ZnTiN2 (space group Pna2_1) | r²SCAN | density ρ: 4.90 g/cm^3 | E_compound − E_competing phases: -57 meV/atom | cohesive energy of the solid: 5.00 eV atom⁻¹
Ba4Sn2Bi5 (space group I4/mmm) | r²SCAN | density ρ: 6.83 g/cm^3 | E_compound − E_competing phases: 186 meV/atom | cohesive energy of the solid: 3.02 eV atom⁻¹ | DOS at the Fermi level: 0.57 per eV per atom
Nb3As (space group P42/n) | r²SCAN | density ρ: 8.46 g/cm^3 | E_compound − E_competing phases: -29 meV/atom | cohesive energy of the solid: 6.05 eV atom⁻¹ | DOS at the Fermi level: 0.60 per eV per atom
wurtzite AlP (space group P6_3mc) | r²SCAN | density ρ: 2.34 g/cm^3 | cohesive energy of the solid: 4.23 eV atom⁻¹; vs expt.: AlP (F-43m): cohesive energy = 4.26 eV per atom (bulk 3D crystal); AlP (cubic, F-43m): density = 2.4 g/cm³ (300 K)